Ag3Pd3Sn2 [Pmm2], -2.4% biaxial strain in (100), no Poisson relaxation
functional: DFT-PBEsol
average DOS within approximately ±0.2 eV of the Fermi level: 0.375 states/eV per atom
strain energy: 19.20 meV/atom
half-trace of the in-plane stress tensor (compression negative): -8.377 GPa

ordered Hf0.25Zr0.5Ti0.25Si [Pm], biaxially strained by +2% in the (001) plane
functional: vdW-DF2
average DOS within approximately ±0.2 eV of the Fermi level: 0.301 states/eV per atom
strain energy: 9.694 meV/atom
half-trace of the in-plane stress tensor (compression negative): 4.225 GPa

Hf3VCN3 [Amm2]
functional: DFT-PBE
average DOS within approximately ±0.2 eV of the Fermi level: 0.364 states/eV per atom
spin polarization near the Fermi level: 11.39 %
max. atomic spin moment m_s: 0.941 μB

NbW2S3Se3, sheet
functional: PBE+SOC
average DOS within approximately ±0.2 eV of the Fermi level: 0.389 states/eV per atom

HgLaNiSi [Cmmm], cell parameters taken from LaNiZnSi
functional: PW91
average DOS within approximately ±0.2 eV of the Fermi level: 0.645 states/eV per atom

Ga2O3 [P-4m2]
functional: LDA+U
average DOS within approximately ±0.2 eV of the Fermi level: 0.152 states/eV per atom

AgGa [Pm-3m]
functional: DFT-r2SCAN
average DOS within approximately ±0.2 eV of the Fermi level: 0.346 states/eV per atom
mean magnitude of the group velocity on the Fermi surface: 12.17 10⁵ m/s
stiffness matrix element C11: 64.98 GPa
stiffness matrix element C12: 82.58 GPa
stiffness matrix element C44: 0.38 GPa

O2SnZn [C2/m]
functional: DFT-PBE
average DOS within approximately ±0.2 eV of the Fermi level: 0.124 states/eV per atom